First-principles data

DFT (PBEsol) predicts that the Zr-W compound Zr3W2 (space group I4/mmm, No. 139) has a mean atomic volume of 19.1 Å^3/atom.

DFT (PBEsol) gives the hafnium tantalum oxide Hf3TaO (space group Pm-3m, No. 221) (uniaxially strained by +4.5% along [110]) a mean atomic volume of 17.4 Å^3/atom.